Simulation summary

Bi2O2Se (#139) / PET-MAD-S 1.6 (machine-learned potential) (remark: without LO-TO splitting) / highest phonon wavenumber at q = 0 (without LO–TO splitting): 427 cm⁻¹
V3PdN (Pm-3m) / GAM / enthalpy of formation: -0.28 eV/atom